{"formula": "PtZrGe", "sg": "F-43m, cubic", "case": "for T = 600 K", "xc": "r2SCAN meta-GGA", "lattice thermal conductivity [W/m·K]": 6.9, "k_L (no isotope scattering) [W/m·K]": 7.0, "polycrystalline lattice thermal conductivity (100 nm grain size) [W/m·K]": 4.5, "phonon thermal diffusivity [mm²/s]": 3.3, "isochoric heat capacity per unit volume [MJ/(m³ K)]": 2.09, "specific-heat-weighted anharmonic phonon linewidth in percent of frequency": 1.0}
{"formula": "vanadium aluminum carbide MAX phase", "case": "for T = 600 K", "xc": "r2SCAN meta-GGA", "remark": "metallic, and in good metals electrons carry most of the heat; by r2SCAN, their part is 40 W/(m K) at 300 K; the lattice part leaves out scattering by electrons, so may be too high", "κ_ph ∥ a [W/m·K]": 42, "lattice contribution to the b-axis thermal conductivity [W/m·K]": 42, "phonon thermal conductivity parallel to c [W/m·K]": 16}
{"formula": "SnMn2MgO6", "sg": "R3, rhombohedral", "case": "for T = 300 K", "xc": "r2SCAN+U", "κ_ph ∥ a [W/m·K]": 8.7, "lattice contribution to the b-axis thermal conductivity [W/m·K]": 8.7, "phonon thermal conductivity parallel to c [W/m·K]": 6.5}
{"formula": "V2CrS6", "sg": "P2/c, monoclinic", "case": "for T = 600 K", "xc": "r2SCAN+rVV10", "lattice thermal conductivity [W/m·K]": 2.7, "k_L (no isotope scattering) [W/m·K]": 2.7, "polycrystalline lattice thermal conductivity (100 nm grain size) [W/m·K]": 2.0, "phonon thermal diffusivity [mm²/s]": 1.2, "isochoric heat capacity per unit volume [MJ/(m³ K)]": 2.20, "specific-heat-weighted anharmonic phonon linewidth in percent of frequency": 6.5}
{"formula": "BaCaSnSb2", "sg": "Cmc21", "case": "at 300 K", "xc": "r2SCAN+rVV10", "lattice thermal conductivity [W/m·K]": 0.75, "k_L (no isotope scattering) [W/m·K]": 0.75, "polycrystalline lattice thermal conductivity (100 nm grain size) [W/m·K]": 0.59, "phonon thermal diffusivity [mm²/s]": 0.65, "isochoric heat capacity per unit volume [MJ/(m³ K)]": 1.16, "specific-heat-weighted anharmonic phonon linewidth in percent of frequency": 4.3}
{"formula": "Cu3Na2Ge4O12", "sg": "P-1, triclinic", "case": "for T = 600 K", "xc": "r2SCAN meta-GGA", "κ_ph ∥ a [W/m·K]": 2.1, "lattice contribution to the b-axis thermal conductivity [W/m·K]": 1.4, "phonon thermal conductivity parallel to c [W/m·K]": 1.9}
{"formula": "ordered SrTe0.25Se0.75", "sg": "P2/c, monoclinic", "case": "for T = 600 K", "xc": "r2SCAN+rVV10", "lattice thermal conductivity [W/m·K]": 3.0, "k_L (no isotope scattering) [W/m·K]": 3.0, "polycrystalline lattice thermal conductivity (100 nm grain size) [W/m·K]": 2.3, "phonon thermal diffusivity [mm²/s]": 2.3, "isochoric heat capacity per unit volume [MJ/(m³ K)]": 1.28, "specific-heat-weighted anharmonic phonon linewidth in percent of frequency": 2.4}
{"formula": "CuMg2(AsO4)2", "sg": "P-1", "case": "at 300 K", "xc": "r2SCAN meta-GGA", "lattice thermal conductivity [W/m·K]": 11, "k_L (no isotope scattering) [W/m·K]": 11, "polycrystalline lattice thermal conductivity (100 nm grain size) [W/m·K]": 7.1, "phonon thermal diffusivity [mm²/s]": 4.5, "isochoric heat capacity per unit volume [MJ/(m³ K)]": 2.48, "specific-heat-weighted anharmonic phonon linewidth in percent of frequency": 1.4}
{"formula": "ZnInON", "sg": "Pmc21", "case": "at 300 K", "xc": "r2SCAN meta-GGA", "lattice thermal conductivity [W/m·K]": 16, "k_L (no isotope scattering) [W/m·K]": 17, "polycrystalline lattice thermal conductivity (100 nm grain size) [W/m·K]": 8.0, "phonon thermal diffusivity [mm²/s]": 6.9, "isochoric heat capacity per unit volume [MJ/(m³ K)]": 2.40, "specific-heat-weighted anharmonic phonon linewidth in percent of frequency": 1.8}
{"formula": "Ti2Zn2CaO7", "sg": "Imm2, orthorhombic", "case": "for T = 600 K", "xc": "r2SCAN meta-GGA", "κ_ph ∥ a [W/m·K]": 3.9, "lattice contribution to the b-axis thermal conductivity [W/m·K]": 2.5, "phonon thermal conductivity parallel to c [W/m·K]": 2.9}
{"formula": "Ir2MgBa3O9", "sg": "P-3m1, trigonal", "case": "for T = 600 K", "xc": "r2SCAN meta-GGA", "remark": "metallic, and in good metals electrons carry most of the heat; the lattice part leaves out scattering by electrons, so may be too high", "lattice thermal conductivity [W/m·K]": 3.1, "k_L (no isotope scattering) [W/m·K]": 3.1, "polycrystalline lattice thermal conductivity (100 nm grain size) [W/m·K]": 2.5, "phonon thermal diffusivity [mm²/s]": 1.0, "isochoric heat capacity per unit volume [MJ/(m³ K)]": 2.98, "specific-heat-weighted anharmonic phonon linewidth in percent of frequency": 5.1}
{"formula": "MgFeGe2O6", "sg": "C2/c", "case": "at 600 K", "xc": "r2SCAN+U", "κ_ph ∥ a [W/m·K]": 4.5, "lattice contribution to the b-axis thermal conductivity [W/m·K]": 4.2, "phonon thermal conductivity parallel to c [W/m·K]": 6.3}
{"formula": "CuPN2", "sg": "I-42d, tetragonal", "case": "for T = 300 K", "xc": "r2SCAN meta-GGA", "lattice thermal conductivity [W/m·K]": 15, "k_L (no isotope scattering) [W/m·K]": 15, "polycrystalline lattice thermal conductivity (100 nm grain size) [W/m·K]": 5.4, "phonon thermal diffusivity [mm²/s]": 5.4, "isochoric heat capacity per unit volume [MJ/(m³ K)]": 2.77, "specific-heat-weighted anharmonic phonon linewidth in percent of frequency": 2.4}
{"formula": "ThTe3 (thorium tritelluride)", "sg": "P21/m, monoclinic", "case": "for T = 600 K", "xc": "r2SCAN+rVV10", "lattice thermal conductivity [W/m·K]": 0.85, "k_L (no isotope scattering) [W/m·K]": 0.85, "polycrystalline lattice thermal conductivity (100 nm grain size) [W/m·K]": 0.68, "phonon thermal diffusivity [mm²/s]": 0.74, "isochoric heat capacity per unit volume [MJ/(m³ K)]": 1.15, "specific-heat-weighted anharmonic phonon linewidth in percent of frequency": 4.2}
{"formula": "GaSiTe", "sg": "R-3m, rhombohedral", "case": "for T = 600 K", "xc": "r2SCAN+rVV10", "lattice thermal conductivity [W/m·K]": 10, "k_L (no isotope scattering) [W/m·K]": 11, "polycrystalline lattice thermal conductivity (100 nm grain size) [W/m·K]": 6.2, "phonon thermal diffusivity [mm²/s]": 6.7, "isochoric heat capacity per unit volume [MJ/(m³ K)]": 1.52, "specific-heat-weighted anharmonic phonon linewidth in percent of frequency": 1.2}
{"formula": "SnTeSe4", "sg": "P2/m, monoclinic", "case": "for T = 300 K", "xc": "r2SCAN+rVV10", "κ_ph ∥ a [W/m·K]": 4.7, "lattice contribution to the b-axis thermal conductivity [W/m·K]": 5.5, "phonon thermal conductivity parallel to c [W/m·K]": 1.5}
{"formula": "Sc2C (discandium carbide)", "sg": "P-3m1, trigonal", "case": "for T = 600 K", "xc": "r2SCAN meta-GGA", "remark": "metallic, and in good metals electrons carry most of the heat; the lattice part leaves out scattering by electrons, so may be too high", "lattice thermal conductivity [W/m·K]": 12, "k_L (no isotope scattering) [W/m·K]": 12, "polycrystalline lattice thermal conductivity (100 nm grain size) [W/m·K]": 8.9, "phonon thermal diffusivity [mm²/s]": 5.7, "isochoric heat capacity per unit volume [MJ/(m³ K)]": 2.18, "specific-heat-weighted anharmonic phonon linewidth in percent of frequency": 2.6}
{"formula": "sulvanite-type copper vanadium telluride", "case": "for T = 300 K", "xc": "r2SCAN+rVV10", "lattice thermal conductivity [W/m·K]": 6.8, "k_L (no isotope scattering) [W/m·K]": 7.0, "polycrystalline lattice thermal conductivity (100 nm grain size) [W/m·K]": 3.2, "phonon thermal diffusivity [mm²/s]": 4.3, "isochoric heat capacity per unit volume [MJ/(m³ K)]": 1.57, "specific-heat-weighted anharmonic phonon linewidth in percent of frequency": 0.76}
{"formula": "SnAlCuS4", "sg": "Imma, orthorhombic", "case": "for T = 300 K", "xc": "r2SCAN meta-GGA", "κ_ph ∥ a [W/m·K]": 6.3, "lattice contribution to the b-axis thermal conductivity [W/m·K]": 6.7, "phonon thermal conductivity parallel to c [W/m·K]": 5.9}
{"formula": "PdNiAg2O4", "sg": "P2/m, monoclinic", "case": "for T = 300 K", "xc": "r2SCAN+U", "lattice thermal conductivity [W/m·K]": 23, "k_L (no isotope scattering) [W/m·K]": 24, "polycrystalline lattice thermal conductivity (100 nm grain size) [W/m·K]": 13, "phonon thermal diffusivity [mm²/s]": 8.7, "isochoric heat capacity per unit volume [MJ/(m³ K)]": 2.63, "specific-heat-weighted anharmonic phonon linewidth in percent of frequency": 0.88}
{"formula": "CuAu-ordered GaSb0.5As0.5", "sg": "P-4m2, tetragonal", "case": "for T = 600 K", "xc": "r2SCAN+rVV10", "κ_ph ∥ a [W/m·K]": 12, "lattice contribution to the b-axis thermal conductivity [W/m·K]": 12, "phonon thermal conductivity parallel to c [W/m·K]": 11}
{"formula": "ZrNF", "sg": "P21/c", "case": "at 600 K", "xc": "r2SCAN meta-GGA", "lattice thermal conductivity [W/m·K]": 4.0, "k_L (no isotope scattering) [W/m·K]": 4.0, "polycrystalline lattice thermal conductivity (100 nm grain size) [W/m·K]": 3.7, "phonon thermal diffusivity [mm²/s]": 1.3, "isochoric heat capacity per unit volume [MJ/(m³ K)]": 3.04, "specific-heat-weighted anharmonic phonon linewidth in percent of frequency": 4.9}
{"formula": "SrMgP2O7 (strontium magnesium pyrophosphate)", "sg": "P21/c, monoclinic", "case": "for T = 600 K", "xc": "r2SCAN meta-GGA", "κ_ph ∥ a [W/m·K]": 1.5, "lattice contribution to the b-axis thermal conductivity [W/m·K]": 1.6, "phonon thermal conductivity parallel to c [W/m·K]": 1.4}
{"formula": "K3AcBi2S6", "sg": "C2/m", "case": "at 300 K", "xc": "r2SCAN+rVV10", "κ_ph ∥ a [W/m·K]": 1.7, "lattice contribution to the b-axis thermal conductivity [W/m·K]": 1.5, "phonon thermal conductivity parallel to c [W/m·K]": 1.1}